Formula; Symmetry; Theory; Worst-axis resistivity scaling figure of merit ρ0 × λ [×10⁻¹⁶ Ω m²]
ScPd6Cu; P4/mmm; DFT-r2SCAN; 12.1
Zr2Ru5AlB2; P4/mbm, No. 127; DFT-r2SCAN; 23.4
CaMgGa2; P4/mmm; DFT-r2SCAN; 24.1
Sc3ZrC2Sb2; P3m1, No. 156; DFT-r2SCAN; 33.6
Y8Rh5C12; C2/m; DFT-r2SCAN; 74.8
Y4CuAg2Zn; R-3m, No. 166; DFT-r2SCAN; 14.8
La2Rh7P4; Pmn21, No. 31; DFT-r2SCAN; 82.2
CrPd2; Pnma, No. 62; DFT-r2SCAN; 18.8